Simulation summary

* gaseous Pt(CO)2(NCMe), name: (acetonitrile)dicarbonylplatinum: ωB97M-V//ωB97X-D3(BJ) (remark: not checked against measurements; the ion may have a lower form) adiabatic electron affinity (the anion is in loosely held pieces) 0.87 eV
* the gas-phase dissociative ionization e⁻ + ZnCl2(OMe2) → ZnCl(OMe2) + Cl⁺ + 2 e⁻: CCSD(T)//ωB97X-D3(BJ) (remark: not checked against measurements) thermochemical threshold energy at 0 K 17.62 eV